I-copper(I) tetrathiomolybdate (I-42m, no. 121) | HSE06 | calculated band gap 1.91 eV
Sn2ZrO6 (P-31m, no. 162), Na_{i} center | the study of a defect (r2SCAN, against HSE06's band edges, with one trapped carrier's self-interaction removed) | mid-gap defect formation energy in the most favourable chemical-potential limit 0.66 eV | interstitial E_f at EF = Eg/2 (elemental chemical potential) -0.91 eV
ZnTi2N (P63/mmc, no. 194), (20-21) slab | r2SCAN+rVV10 | surface formation energy 2.18 J/m2
MoRbSbO6 (Ima2, no. 46) | HSE06 | calculated smallest valence-to-conduction band separation at the same k-point 4.04 eV | calculated SOC-corrected band gap 3.99 eV | volumetric mass density 4.76 g/cm³ | energy relative to competing phases -4 meV/atom
PbCu3 (P63/mmc, no. 194) | r2SCAN | calculated band gap 0.00 eV
bixbyite diindium trioxide, Li_{i} center | a hydrogen-like model (on r2SCAN's band mass) (remark: a hydrogen-like estimate) | donor energy level below the bottom of the conduction band 0.03 eV | depth of the defect's deepest level from the nearer band edge 0.03 eV
Be2SnSiP4 (I-4), (110) surface | r2SCAN | surface formation energy 1.08 J/m2
GaInTe (R-3m, no. 166) | r2SCAN+rVV10 | enthalpy of formation -0.16 eV per atom